Calculated properties

* AcAt3 (P63/m, no. 176): r2SCAN meta-GGA calculated smallest direct gap 2.890 eV